First-principles data

* clean (110) facet of W, reaction MoO2(acac)2 → MoO(acac)2* + O* (MoO2(acac)2 = bis(acetylacetonato)dioxomolybdenum), supercell area of 1.48 nm²: r2SCAN+rVV10 (remark: this method missed its lab check on barriers; a higher saddle may lie on the way; other bonds change too; the saddle may be that of another motion) E_TS relative to the separated reactants -6.26 eV, max ΔE‡ from a minimum on the path 0.12 eV
* non-crystalline HfO₂ with 6.7 surface OH groups per square nanometer, reaction O-H* + HfCp2Me2 → O-Hf(C5H5)Me2* + CpH (HfCp2Me2 = bis(cyclopentadienyl)dimethylhafnium) at a full inhibitor layer of acetic acid (bound by AcOH + OH* → C2H3O2* + H2O; 6.7 per nm²), less one molecule per cell,, supercell area of 1.19 nm²: rev-vdW-DF2//r2SCAN+rVV10 (remark: not checked against measurements; a surface atom is drawn up, over an unknown barrier; from a constrained structure, not a true saddle; one patch of a glass that a learned potential made) E_TS relative to the separated reactants 1.87 eV, reaction barrier from the adsorbed state 2.50 eV, E_TS(inhibited) − E_TS(uninhibited), each at its best site 1.64 eV
* amorphous SiO2 with 4.1 OH per nm², reaction O-H* + Ru(acac)3 → O-Ru(acac)2* + Hacac (Ru(acac)3 = tris(acetylacetonato)ruthenium) at a full inhibitor layer of bis(dimethylamino)dimethylsilane (bound by SiMe2(NMe2)2 + H* → SiC4H12N* + C2H7N; 2.1 per nm²), less one molecule per cell,, 1.45 nm² cell: rev-vdW-DF2//r2SCAN+rVV10 (remark: not checked against measurements; one patch of a glass that a learned potential made; the reference layer relaxed to a lower form; the slab has a lower form) E_TS relative to the separated reactants 0.26 eV, reaction barrier from the adsorbed state 1.35 eV, reaction energy from the separated reactants to the adsorbed products -0.21 eV, reaction energy to the fully separated products, referenced to the separated reactants 0.78 eV
* clean (0001) facet of Ru, reaction Ru(EtCp)(dmpd) → C14H19Ru* + H* (by C-H scission; Ru(EtCp)(dmpd) = (2,4-dimethylpentadienyl)(ethylcyclopentadienyl)ruthenium) at a full inhibitor layer of butanal (bound by butanal → C4H7O* + ½ H2; 3.8 per nm²), supercell area of 1.57 nm²: optB88-vdW//r2SCAN+rVV10 (remark: not checked against measurements) E_TS relative to the separated reactants 0.58 eV, reaction barrier from the adsorbed state 1.43 eV, E_TS(inhibited) − E_TS(uninhibited), each at its best site 1.62 eV, reaction energy from the separated reactants to the adsorbed products 0.40 eV
* NH₂/NH-terminated amorphous Si₃N₄ (4.3 NH₂/nm², 4.3 NH/nm²), reaction [C3H6Cl2Si]H* + RuO4 → [C3H6Cl2Si]ORuO2(OH)* at a full inhibitor layer of trichloro(propyl)silane (bound by Si(nPr)Cl3 + H* → SiC3H7Cl2* + HCl; 2.6 per nm²), supercell area of 1.16 nm²: r2SCAN+rVV10 (remark: not checked against measurements; its edge-sharing tetrahedra may be unusually reactive; one patch of a glass that a learned potential made; the slab has a lower form) E_TS relative to the separated reactants 0.69 eV, reaction barrier from the adsorbed state 1.15 eV, reaction energy from the separated reactants to the adsorbed products -0.93 eV
* Cu native-oxide surrogate, Cu₂O(100) with 5.6 bridging OH per square nanometer, reaction O-[C3H9Si]* + Ru(EtCp)2 → O-Ru(EtCp)* + [C3H9Si]EtCp (Ru(EtCp)2 = bis(ethylcyclopentadienyl)ruthenium) at a full inhibitor layer of (dimethylamino)trimethylsilane (bound by SiMe3(NMe2) + H* → SiC3H9* + C2H7N; 2.8 per nm²), supercell area of 1.43 nm²: optB88-vdW//r2SCAN+rVV10 (remark: not checked against measurements; from a constrained structure, not a true saddle) E_TS relative to the separated reactants 4.89 eV, reaction barrier from the adsorbed state 5.80 eV
* hydroxylated monoclinic ZrO2(-111), with 4.5 bridging OH per nm², reaction O-H* + Ru(tmm)(CO)3 → O-Ru(CO)3(tmm·H)* (Ru(tmm)(CO)3 = tricarbonyl(trimethylenemethane)ruthenium) at a full inhibitor layer of trimethoxy(propyl)silane (bound by Si(nPr)(OMe)3 + H* → SiC5H13O2* + CH4O; 2.3 per nm²), less one molecule per cell,, 1.33 nm² cell: optB88-vdW//r2SCAN+rVV10 (remark: not checked against measurements; from a constrained structure, not a true saddle; the true top may be higher) E_TS relative to the separated reactants -0.17 eV, reaction barrier from the adsorbed state 1.07 eV, E_TS(inhibited) − E_TS(uninhibited), each at its best site -0.29 eV
* clean (110) facet of Mo, reaction Mo(PhEt)2 → Mo(PhEt)* + PhEt* (Mo(PhEt)2 = bis(ethylbenzene)molybdenum) at a full inhibitor layer of butylphosphonic acid (bound by BuPO3H2 → PC4H10O3* + ½ H2; 5.9 per nm²), less one molecule per cell,, supercell area of 1.54 nm²: rev-vdW-DF2//r2SCAN+rVV10 (remark: not checked against measurements; a structure isn't fully relaxed; a surface atom is drawn up, over an unknown barrier; from a constrained structure, not a true saddle; its electronic state is in doubt; the inhibitors move aside, over an unknown barrier; the reference layer relaxed to a lower form) E_TS relative to the separated reactants 8.57 eV, reaction barrier from the adsorbed state 9.02 eV, E_TS(inhibited) − E_TS(uninhibited), each at its best site 11.47 eV
* non-crystalline Al₂O₃ with 7.2 surface OH groups per square nanometer, reaction Ru(tmm)(CO)3 → Ru(tmm)(CO)2* + CO (Ru(tmm)(CO)3 = tricarbonyl(trimethylenemethane)ruthenium) at a full inhibitor layer of butylphosphonic acid (bound by BuPO3H2 + OH* → PC4H10O3* + H2O; 5.4 per nm²), less one molecule per cell,, supercell area of 1.11 nm²: optB88-vdW//r2SCAN+rVV10 (remark: not checked against measurements; a structure isn't fully relaxed; from a constrained structure, not a true saddle; one patch of a glass that a learned potential made; other bonds change too; the reference layer relaxed to a lower form; the slab has a lower form) E_TS relative to the separated reactants 5.62 eV, reaction barrier from the adsorbed state 6.43 eV, E_TS(inhibited) − E_TS(uninhibited), each at its best site 5.05 eV
* bare TiN(100), reaction [C6H13S]* + MoCl5 → Cl* + [C6H13S]MoCl4 at a full inhibitor layer of hexanethiol (bound by HexSH → C6H13S* + ½ H2; 5.6 per nm²), less one molecule per cell,, 1.78 nm² cell: r2SCAN+rVV10 (remark: not checked against measurements; from a constrained structure, not a true saddle; the products lie above the transition state) E_TS relative to the separated reactants -0.89 eV
* clean (111) facet of Cu, reaction RuO4 → RuO3* + O* at a full inhibitor layer of 1-hexyne (bound by BuCCH → C6H9* + ½ H2; 6.1 per nm²), supercell area of 1.48 nm²: rev-vdW-DF2//r2SCAN+rVV10 (remark: not checked against measurements; from a constrained structure, not a true saddle; the inhibitors move aside, over an unknown barrier; the top may be a constrained point on the way into the layer) E_TS relative to the separated reactants 0.52 eV, E_TS(inhibited) − E_TS(uninhibited), each at its best site 2.31 eV
* wz-CoO(0001) with 5.7 bridging OH nm⁻², as a model of the native oxide on cobalt, reaction [C6H5N]H* + HfCl4 → [C6H5N]HfCl3* + HCl at a full inhibitor layer of aniline (bound by aniline + OH* → C6H6N* + H2O; 3.6 per nm²), supercell area of 1.40 nm²: optB88-vdW//r2SCAN+rVV10 (remark: not checked against measurements; from a constrained structure, not a true saddle; the products lie above the transition state; this method nearly closes the oxide's gap) E_TS relative to the separated reactants 1.06 eV
* amorphous MoO3 with 4.1 OH per nm² (a model of molybdenum's native oxide), reaction O-[C3H9Si]* + Hf(NMe2)4 → O-Hf(NMe2)3* + [C3H9Si]NMe2 (Hf(NMe2)4 = tetrakis(dimethylamido)hafnium) at a full inhibitor layer of (dimethylamino)trimethylsilane (bound by SiMe3(NMe2) + H* → SiC3H9* + C2H7N; 2.7 per nm²), less one molecule per cell,, 1.46 nm² cell: r2SCAN+rVV10 (remark: not checked against measurements; from a constrained structure, not a true saddle; its electronic state is in doubt; may be too low, as electrons probably enter the slab's coarsely sampled conduction band; one patch of a glass that a learned potential made) E_TS relative to the separated reactants 1.47 eV, reaction barrier from the adsorbed state 3.03 eV
* hydrogenated amorphous SiCN with 39 atomic percent hydrogen (simulated as Si₃₆N₂₂C₂₈H₅₄), reaction Si-C + H2 → Si-H + H-C of one molecule with one Si-C bond, scissile bond of 1.95 Å chosen to give a low-energy transition structure, attacked Si center bearing 2 N and 2 C, departing C bearing 1 H and 3 Si, angled 85°, 108° and 122° from that bond: r2SCAN+rVV10 (remark: barely checked against measurements; the glass is a bond-switching model; probably about 0.2 eV too low, to judge by coupled cluster on molecules) E_TS (vs. free gas + empty glass) 1.82 eV, ΔE‡ relative to the molecule's lowest minimum beside the bond 1.96 eV
* Si₃₂P₄O₇₄ model of phosphosilicate glass with one phosphorus atom per eight silicon atoms, reaction P=O + H2O → P(OH)-OH of one molecule with one P=O bond, at one representative 1.45 Å bond, attacked P with P–O bond lengths of 1.45, 1.55, 1.55 and 1.59 Å, double-bonded O bound to 1 P: PBE0-D3(BJ) on r2SCAN+rVV10 geometries (remark: barely checked against measurements; the glass is a bond-switching model; probably about 0.2 eV too low, to judge by coupled cluster on molecules) E_TS (vs. free gas + empty glass) 1.20 eV, ΔE‡ relative to the molecule's lowest minimum beside the bond 1.67 eV
* clean (111) facet of Pt, reaction HfCp2Cl2 → C10H9Cl2Hf* + H* (by C-H scission; HfCp2Cl2 = dichlorobis(cyclopentadienyl)hafnium), supercell area of 1.07 nm²: optB88-vdW//r2SCAN+rVV10 (remark: r2SCAN+rVV10 missed its lab check on barriers; a lower path may exist; its electronic state is in doubt) E_TS relative to the separated reactants -0.71 eV